With GGA-PBEsol, we obtain for a film with its surfaces parallel to the (001) planes of Ag$_{2}$In (~12 Å slab cut parallel to {0001} of the hexagonal parent structure, with Au occupying the outermost In sites) an average nearest-neighbor distance ⟨d$_{NN}$⟩ of 2.873 Å, a thickness between the outermost atoms of 9.539 Å and a shortest interatomic distance between a substituted site and the remainder of the film of 2.831 Å. Calculations on the (100) surface plane of BaIr$_{2}$BAs (#107) (7.9 Å slab) with r2SCAN meta-GGA yield an average nearest-neighbor distance ⟨d$_{NN}$⟩ of 2.365 Å, a film thickness (nucleus to nucleus) of 7.003 Å and a smallest interatomic separation of 2.004 Å. With r2SCAN meta-GGA, we obtain for the (110) surface plane of Ta$_{5}$Pt (#12) (12.7 Å slab) an average nearest-neighbor distance ⟨d$_{NN}$⟩ of 2.715 Å, a film thickness (nucleus to nucleus) of 11.25 Å and a smallest interatomic separation of 2.603 Å. Calculations on the (11$\bar{2}$0) surface plane of In$_{5}$N$_{3}$As$_{2}$ (#166) (6.9 Å slab) with r2SCAN meta-GGA yield an average nearest-neighbor distance ⟨d$_{NN}$⟩ of 2.369 Å, a film thickness (nucleus to nucleus) of 6.740 Å and a smallest interatomic separation of 2.155 Å. With r2SCAN meta-GGA, we obtain for the (100) surface plane of Ca$_{2}$MgNi$_{2}$ (#71) (8.3 Å slab) an average nearest-neighbor distance ⟨d$_{NN}$⟩ of 2.579 Å, a film thickness (nucleus to nucleus) of 6.377 Å and a smallest interatomic separation of 2.274 Å. With r2SCAN meta-GGA, we obtain for the (100) surface plane of WRh$_{3}$ (#59) (4.3 Å slab) an average nearest-neighbor distance ⟨d$_{NN}$⟩ of 2.501 Å, a film thickness (nucleus to nucleus) of 2.182 Å and a smallest interatomic separation of 2.499 Å. Calculations on the (10$\bar{1}$0) surface plane of IrRh$_{2}$CoAl$_{4}$ (#166) (3.6 Å slab) with r2SCAN meta-GGA yield an average nearest-neighbor distance ⟨d$_{NN}$⟩ of 2.431 Å, a film thickness (nucleus to nucleus) of 3.090 Å and a smallest interatomic separation of 2.381 Å. Calculations on a sheet of NbW2Mo2S10 (Cm) (1 layer) with r²SCAN+D3(BJ) yield an average nearest-neighbor distance ⟨d$_{NN}$⟩ of 2.407 Å, a thickness between the outermost atoms of 3.121 Å, a unit-cell parameter a of 3.214 Å and a b of 27.87 Å. Calculations on the (110) surface plane of Hf$_{2}$Ru (#123) (4.5 Å slab) with r2SCAN meta-GGA yield an average nearest-neighbor distance ⟨d$_{NN}$⟩ of 2.646 Å, a film thickness (nucleus to nucleus) of 2.254 Å and a smallest interatomic separation of 2.561 Å. With GGA-PBEsol, we obtain for a film with its surfaces parallel to the (100) planes of BaSr$_{8}$Ca$_{4}$ (~7 Å thick, indexed on the ordered crystal's axes, outermost Ca replaced by Li) an average nearest-neighbor distance ⟨d$_{NN}$⟩ of 3.820 Å, a thickness between the outermost atoms of 6.020 Å and a shortest interatomic distance between a substituted site and the remainder of the film of 3.553 Å. With r2SCAN meta-GGA, we obtain for the (010) surface plane of Fe$_{4}$Pd$_{3}$Ni (#12) (5.4 Å slab) an average nearest-neighbor distance ⟨d$_{NN}$⟩ of 2.454 Å, a film thickness (nucleus to nucleus) of 4.273 Å and a smallest interatomic separation of 2.353 Å. With HSE06 hybrid DFT, we obtain for the (001) surface plane of Pb$_{7}$Se$_{6}$Te (#12) (9.6 Å slab) an average nearest-neighbor distance ⟨d$_{NN}$⟩ of 2.861 Å, a film thickness (nucleus to nucleus) of 8.074 Å and a smallest interatomic separation of 2.814 Å. Calculations on the (100) surface plane of CsAgCdTe$_{2}$ (#119) (4.6 Å slab) with r2SCAN meta-GGA yield an average nearest-neighbor distance ⟨d$_{NN}$⟩ of 2.961 Å, a film thickness (nucleus to nucleus) of 6.091 Å and a smallest interatomic separation of 2.719 Å. Calculations on the (10$\bar{1}$0) surface plane of CdSn$_{3}$Se$_{4}$ (#166) (3.6 Å slab) with GGA-PBEsol yield an average nearest-neighbor distance ⟨d$_{NN}$⟩ of 2.657 Å, a film thickness (nucleus to nucleus) of 3.687 Å and a smallest interatomic separation of 2.500 Å. With r2SCAN meta-GGA, we obtain for the (10$\bar{1}$0) surface plane of Pt$_{3}$SeTe$_{5}$ (#157) (6.0 Å slab) an average nearest-neighbor distance ⟨d$_{NN}$⟩ of 2.567 Å, a film thickness (nucleus to nucleus) of 3.866 Å and a smallest interatomic separation of 2.507 Å. Calculations on the (100) surface plane of ScGeTaO$_{6}$ (#102) (9.3 Å slab) with HSE06 hybrid DFT yield an average nearest-neighbor distance ⟨d$_{NN}$⟩ of 1.869 Å, a film thickness (nucleus to nucleus) of 9.102 Å and a smallest interatomic separation of 1.740 Å. Calculations on the (11$\bar{2}$0) surface plane of Pt$_{7}$Ni$_{2}$ (#162) (9.4 Å slab) with r2SCAN meta-GGA yield an average nearest-neighbor distance ⟨d$_{NN}$⟩ of 2.619 Å, a film thickness (nucleus to nucleus) of 8.440 Å and a smallest interatomic separation of 2.576 Å. With r2SCAN meta-GGA, we obtain for the (11$\bar{2}$0) surface plane of SrIrGaO$_{6}$ (#149) (5.1 Å slab) an average nearest-neighbor distance ⟨d$_{NN}$⟩ of 1.860 Å, a film thickness (nucleus to nucleus) of 6.321 Å and a smallest interatomic separation of 1.677 Å. With r2SCAN meta-GGA, we obtain for the (10$\bar{1}$1) surface plane of SrLa$_{2}$ (#164) (18.6 Å slab) an average nearest-neighbor distance ⟨d$_{NN}$⟩ of 3.683 Å, a film thickness (nucleus to nucleus) of 16.92 Å and a smallest interatomic separation of 3.515 Å. With HSE06 hybrid DFT, we obtain for the (11$\bar{2}$0) surface plane of ZnGa$_{4}$As$_{4}$S (#160) (6.0 Å slab) an average nearest-neighbor distance ⟨d$_{NN}$⟩ of 2.396 Å, a film thickness (nucleus to nucleus) of 4.511 Å and a smallest interatomic separation of 2.243 Å. Calculations on the (110) surface plane of V$_{2}$NiCu (#123) (7.0 Å slab) with r2SCAN meta-GGA yield an average nearest-neighbor distance ⟨d$_{NN}$⟩ of 2.445 Å, a film thickness (nucleus to nucleus) of 5.252 Å and a smallest interatomic separation of 2.414 Å. With r2SCAN meta-GGA, we obtain for the (100) surface plane of CoNi$_{2}$Zn (#139) (3.5 Å slab) an average nearest-neighbor distance ⟨d$_{NN}$⟩ of 2.402 Å, a film thickness (nucleus to nucleus) of 2.245 Å and a smallest interatomic separation of 2.371 Å. With GGA-PBEsol, we obtain for a film with its surfaces parallel to the (100) planes of Sc$_{2}$Te (t ≈ 8 Å, outermost Sc atoms replaced with Hf) an average nearest-neighbor distance ⟨d$_{NN}$⟩ of 2.932 Å, a thickness between the outermost atoms of 5.336 Å and a shortest interatomic distance between a substituted site and the remainder of the film of 2.922 Å. Calculations on the (010) surface plane of Cd$_{3}$Zn$_{2}$Te$_{5}$ (#8) (6.7 Å slab) with HSE06 hybrid DFT yield an average nearest-neighbor distance ⟨d$_{NN}$⟩ of 2.678 Å, a film thickness (nucleus to nucleus) of 4.948 Å and a smallest interatomic separation of 2.592 Å. Calculations on the (10-10) surface of In2GaAs2Sb (P-3m1) (10.2 Å film) with GGA-PBEsol yield an average nearest-neighbor distance ⟨d$_{NN}$⟩ of 2.658 Å, a film thickness (nucleus to nucleus) of 10.72 Å and a smallest interatomic separation of 2.405 Å. With r2SCAN meta-GGA, we obtain for the (11$\bar{2}$0) surface plane of In$_{3}$AlP$_{4}$ (#166) (3.8 Å slab) an average nearest-neighbor distance ⟨d$_{NN}$⟩ of 2.440 Å, a film thickness (nucleus to nucleus) of 2.207 Å and a smallest interatomic separation of 2.316 Å. With r2SCAN meta-GGA, we obtain for the (101) surface plane of Ti$_{3}$FeRh$_{2}$ (#123) (5.6 Å slab) an average nearest-neighbor distance ⟨d$_{NN}$⟩ of 2.422 Å, a film thickness (nucleus to nucleus) of 4.716 Å and a smallest interatomic separation of 2.258 Å. Calculations on the (010) surface plane of AcCN$_{2}$F (#11) (6.2 Å slab) with r2SCAN meta-GGA yield an average nearest-neighbor distance ⟨d$_{NN}$⟩ of 1.687 Å, a film thickness (nucleus to nucleus) of 5.198 Å and a smallest interatomic separation of 1.222 Å. Calculations on the (001) surface of wolframite-type FeVO4 (P2/c) (9.5 Å film) with GGA-PBEsol (remark: not the ground state) yield an average nearest-neighbor distance ⟨d$_{NN}$⟩ of 1.773 Å, a film thickness (nucleus to nucleus) of 8.802 Å and a smallest interatomic separation of 1.682 Å. Calculations on the (110) surface of RhCoAl2 (Fm-3m) (8.2 Å film) with r2SCAN meta-GGA yield an average nearest-neighbor distance ⟨d$_{NN}$⟩ of 2.466 Å, a film thickness (nucleus to nucleus) of 6.304 Å and a smallest interatomic separation of 2.415 Å. Calculations on the (100) surface of Y2Sc2CSn2 (I4/mmm) (11.2 Å film) with r2SCAN meta-GGA yield an average nearest-neighbor distance ⟨d$_{NN}$⟩ of 2.564 Å, a film thickness (nucleus to nucleus) of 9.070 Å and a smallest interatomic separation of 2.242 Å. Calculations on the (100) surface of Zr4IrGa (I422) (6.6 Å film) with r2SCAN meta-GGA yield an average nearest-neighbor distance ⟨d$_{NN}$⟩ of 2.683 Å, a film thickness (nucleus to nucleus) of 4.800 Å and a smallest interatomic separation of 2.577 Å.